DFT results

1. unsupported (001) nanosheet comprising 6 cationic layers of orthorhombic Pca21-ZrO2, biaxially strained by -3%, positive and negative faces capped with OH⁻ and H⁺ respectively, 1 of each per 25 Å² cell, polar axis [001]: PBEsol on r2SCAN+rVV10 geometries (remark: not checked against measurements) surface energy (mean of both faces, relative to the equally strained crystal and free H2O at 0 K) 1.15 J m⁻², energy relative to the bulk monoclinic (P21/c) phase without strain and free H2O at 0 K 426.2 meV per cation, relative energy of the identically strained bulk counterpart (unstrained monoclinic P21/c bulk taken as zero) 126.6 meV per cation